We ran r²SCAN on interstitial H in amorphous In-Ga-Zn-O with an In:Ga:Zn atomic ratio of 1:3:2 (number of atoms: 168, sample index: 5) (remark: a learned potential made the glass; not checked against measurements) and found that its mean O-site energy relative to the most stable form identified, over all O sites, +1 charge state is 1.04 eV and its standard deviation of the energy over all O sites, charge +1 is 0.42 eV.